{"compound": "wurtzite GaN", "space_group": "P63mc", "experiment": "density 6.15 g/cm³ (wurtzite), a = 3.189, c = 5.185 Å (hexagonal)", "method": "r2SCAN", "mass density [g/cm³]": 6.114, "⟨dNN⟩ [Å]": 1.946, "a-axis length [Å]": 3.183, "length of lattice vector c [Å]": 5.184, "average distance from Ga to its 4 nearest neighbors [Å]": 1.947}